DFT results

Formula	System	Method	Remark	Cleavage work within the CoSi2 film or substrate, leaving its interfacial layer attached [J/m^2]
the coincidence interface of Si-terminated CoSi2(111) with Ti(0001)	matched at 7:12 surface cells, rotated by 10.9°, Ti strained by -2.2% and -2.2%	RPBE	not checked against measurements; an idealized interface; the partner has distorted; the interface was relaxed in a higher electronic state; its electronic or magnetic state is unsure	2.66